Calculated properties

[GGA-PBEsol] Hf4ZrC2N3 [I4mm], neutral zirconium vacancy defect (VZr), pure-element reservoirs, 50-atom supercell: E_f = 6.86 eV
[r2SCAN+D3(BJ)-ATM+SOC] Ba8Pd3Cu [R-3m], neutral Pd interstitial, 24-atom cell, from the pure elements (remark: doubtful: it includes the strain energy of another functional's geometry): E_f = -0.98 eV
[MS0] LiLa2ReO6 [P2_1/c], neutral lithium on the lanthanum site (LiLa), pure-element reservoirs, 40-atom supercell (remark: doubtful: it includes the strain energy of another functional's geometry): E_f = 3.88 eV
[HSE06] HgZn2SeTe2 [P3m1], neutral mercury on the zinc site (HgZn) (site 4 of 4), pure-element reservoirs, 36-atom supercell (remark: doubtful: it includes the strain energy of another functional's geometry): E_f = 0.88 eV
[r2SCAN+D3(BJ)] Y6ScAlN8 [P2/m], neutral nitrogen vacancy defect (VN) (site 4 of 4), pure-element reservoirs, 32-atom supercell: E_f = 4.20 eV
[GGA-PBEsol] CaScSb [P4/nmm], neutral scandium on the calcium site (ScCa), pure-element reservoirs, 24-atom supercell: E_f = 0.32 eV
[r2SCAN+SOC] W3Mo5 [Im-3m], neutral carbon at an interstitial site (C_i), 32-atom cell, W-rich growth conditions (remark: doubtful: it includes the strain energy of another functional's geometry): E_f = 1.80 eV
[r²SCAN] Ta2W3 [R-3m], neutral tungsten vacancy defect (VW) (next to 4 Ta and 4 W), 35-atom cell, Ta-rich growth conditions: E_f = 4.19 eV
[optPBE-vdW] Y3PtAl3Ge2 [P-62m], neutral Ge-on-Al antisite, 27-atom cell, from the pure elements (remark: doubtful: it includes the strain energy of another functional's geometry): E_f = 0.73 eV
[GGA-PBEsol] Fe5Ge [P-3m1], neutral iron on the germanium site (FeGe), 36-atom cell, Fe-rich growth conditions: E_f = 0.03 eV
[GGA-PBEsol] MoGa3 [P4_2/mnm], neutral gallium vacancy defect (VGa) (3-fold site), 32-atom cell, Ga-rich growth conditions: E_f = 2.51 eV
[HSE06] Ga2AlN2P [Imm2], neutral aluminum on the phosphorus site (AlP), pure-element reservoirs, 30-atom supercell: E_f = 3.11 eV
[OFR2] Hf4SiN3 [P6_3/mmc], neutral silicon on the nitrogen site (SiN) (site 1 of 2), pure-element reservoirs, 64-atom supercell (remark: doubtful: it includes the strain energy of another functional's geometry): E_f = 5.66 eV
[MS-PBEl] Zr4AlN2 [Cmcm], neutral zirconium vacancy defect (VZr) (3-fold site), pure-element reservoirs, 28-atom supercell (remark: doubtful: it includes the strain energy of another functional's geometry): E_f = 2.53 eV
[r2SCAN+rVV10] SrPdNiZn [R3m], neutral zinc on the palladium site (ZnPd), pure-element reservoirs, 32-atom supercell: E_f = 0.51 eV
[GGA-PBEsol] Sc2InHf2N5 [C2/m], neutral oxygen at an interstitial site (O_i), pure-element reservoirs, 30-atom supercell: E_f = -0.62 eV
[r²SCAN] La3SO3 [R-3], neutral sulfur vacancy defect (VS), pure-element reservoirs, 28-atom supercell: E_f = 5.35 eV
[GGA-PBEsol] Ba4Au5Ge3 [Cm], neutral germanium vacancy defect (VGe) (next to 3 Au), pure-element reservoirs, 36-atom supercell: E_f = 1.23 eV
[AM05] NbW6Mo5 [Immm], neutral hydrogen at an interstitial site (H_i), pure-element reservoirs, 24-atom supercell (remark: doubtful: it includes the strain energy of another functional's geometry): E_f = 0.32 eV
[LDA] La5Ge2Te [Fmmm], neutral germanium vacancy defect (VGe) (site 1 of 2), pure-element reservoirs, 32-atom supercell (remark: doubtful: it includes the strain energy of another functional's geometry): E_f = 2.68 eV
[r²SCAN] Nb7Pt [R-3m], neutral niobium vacancy defect (VNb) (site 2 of 3), 32-atom cell, Pt-rich growth conditions: E_f = 2.39 eV
[rev-vdW-DF2] SrTe2 [I4/mcm], neutral Li interstitial, 48-atom cell, Te-rich (remark: doubtful: it includes the strain energy of another functional's geometry): E_f = -0.53 eV
[LDA] BaNi3Zn2 [P6/mmm], neutral neon at an interstitial site (Ne_i), pure-element reservoirs, 36-atom supercell (remark: doubtful: it includes the strain energy of another functional's geometry): E_f = 1.62 eV
[r2SCAN+rVV10] SrNiGe2 [P2/m], neutral nickel on the germanium site (NiGe) (site 2 of 3), pure-element reservoirs, 32-atom supercell: E_f = 0.94 eV